Computed values

Task: estimate the HSE06 result for a vacant tin site in tetragonal rutile tin dioxide (charge -2, spin 1, about Ci symmetry, nucleus: Sn with 6 O at 1.97 to 2.11 Å, 3.41 Å from the atom with the most spin, mean of 2 alike) (remark: this charge is never the stable one; the isotropic part lacks core polarization).
Answer: smallest-magnitude principal value of the ¹¹⁹Sn hyperfine tensor 6.81 MHz, intermediate-magnitude principal value of the ¹¹⁹Sn hyperfine tensor 8.31 MHz and largest-magnitude principal value of the ¹¹⁹Sn hyperfine tensor 8.81 MHz